First-principles data

r2SCAN+rVV10 gives Au1 Ba6 N3 (P21/m) a volume of 31 Å³ per atom.